Cd2Hg4S3Se3 [Cm] (-2.4% biaxial strain in the (100) plane, other dimensions held) was studied in PET-MAD-S 1.6 (machine-learned potential), where its ΔE vs. the undeformed cell equals 11.21 meV per atom and its mean in-plane normal stress in the tension-positive convention equals -2.855 GPa.
Within HSE06, TiRuSi [Pnma] (+2% uniaxial strain along [010]) is found to have a ΔE vs. the undeformed cell of 3.659 meV per atom and an applied uniaxial stress (σ > 0 for tension) of 4.274 GPa.
Al$_{4}$Zr$_{2}$C$_{5}$ [R$\bar{3}$m, No. 166] (-0.75% (10$\bar{1}$0) biaxial strain) was studied in MACE-MPA-0 (machine-learned potential), where its ΔE vs. the undeformed cell equals 1.558 meV per atom and its mean in-plane normal stress in the tension-positive convention equals -2.747 GPa.
beta-WO$_{3}$ [Pbcn, No. 60] (-3% (001) biaxial strain) was studied in PBEsol, where its ΔE vs. the undeformed cell equals 5.874 meV per atom and its mean in-plane normal stress in the tension-positive convention equals -2.005 GPa.
Within PBEsol, A15 Nb3Si [Pm-3n] (-1.5% biaxial strain in the (001) plane) (remark: doubtful) is found to have a ΔE vs. the undeformed cell of 8.995 meV per atom.
ordered Ga$_{0.4}$Al$_{0.6}$N [Imm2, No. 44] (sheared by +6.75% between the [001] and [100] axes) was studied in CHGNet 0.3.0 (machine-learned potential), where its ΔE vs. the undeformed cell equals 15.93 meV per atom and its τ equals 6.773 GPa.
Within PBEsol, ordered HgS$_{0.25}$Te$_{0.75}$ [P$\bar{4}$3m, No. 215] (-1.5% (001) biaxial strain) is found to have a ΔE vs. the undeformed cell of 1.706 meV per atom and a mean in-plane normal stress in the tension-positive convention of -0.590 GPa.
Within PBEsol, B1 YN (-1% (111) biaxial strain) is found to have a ΔE vs. the undeformed cell of 3.657 meV per atom and a mean in-plane normal stress in the tension-positive convention of -3.949 GPa.
MgHg3Se4 [Pc] (+2% uniaxial strain along [001], other dimensions held) was studied in PET-OMAD-S (machine-learned potential), where its ΔE vs. the undeformed cell equals 2.509 meV per atom and its applied uniaxial stress (σ > 0 for tension) equals 1.416 GPa.
Within PET-OMat-S (machine-learned potential), Ca5S4Se [C2/m] (+0.75% shear strain between [001] and [010]) is found to have a ΔE vs. the undeformed cell of 0.173 meV per atom and a τ of 0.310 GPa.
Within MACE-MPA-0 (machine-learned potential), Fe$_{5}$Co$_{5}$PtNi [Imm2, No. 44] (+1% (001) biaxial strain) is found to have a ΔE vs. the undeformed cell of 0.985 meV per atom and a mean in-plane normal stress in the tension-positive convention of 1.340 GPa.
Within MACE-MPA-0 (machine-learned potential), In$_{3}$GaAl$_{3}$P$_{7}$ [R3m, No. 160] (+2% biaxial (0001) strain at constant perpendicular cell length) is found to have a ΔE vs. the undeformed cell of 10.79 meV per atom and a mean in-plane normal stress in the tension-positive convention of 3.577 GPa.
Within PBEsol, Y4HfZr3O14 [R-3m] (+3% biaxial strain in the (0001) plane, other dimensions held) is found to have a ΔE vs. the undeformed cell of 26.64 meV per atom and a mean in-plane normal stress in the tension-positive convention of 10.52 GPa.
AgSnTlS$_{3}$ [Cmcm, No. 63] (+1.6% biaxial (001) strain at constant perpendicular cell length) was studied in PBEsol, where its ΔE vs. the undeformed cell equals 1.847 meV per atom and its mean in-plane normal stress in the tension-positive convention equals 0.997 GPa.
Rb$_{3}$Cs$_{3}$Cd$_{6}$AsP$_{5}$ [P31m, No. 157] (uniaxially strained by -1.5% along [1$\bar{1}$00]) was studied in PET-OMAD-S (machine-learned potential), where its ΔE vs. the undeformed cell equals 1.435 meV per atom and its applied uniaxial stress (σ > 0 for tension) equals -0.949 GPa.
Within SevenNet-0 (machine-learned potential), CaReF$_{6}$ [R$\bar{3}$, No. 148] (-2.4% [0001] uniaxial strain, lateral dimensions fixed) (remark: doubtful) is found to have a ΔE vs. the undeformed cell of 1.028 meV per atom and an applied uniaxial stress (σ > 0 for tension) of -0.459 GPa.